How well do first-principles methods describe LuPt (Pnma)?

Formation energy. Experiment gives -236.8 kJ/mol, or -1.227 eV/atom (formation enthalpy, 298 K, high temperature calorimetry). Calculations give -1.381 eV/atom with r²SCAN and -1.28 eV/atom with the RPA on formation and cohesion (on r²SCAN's orbitals).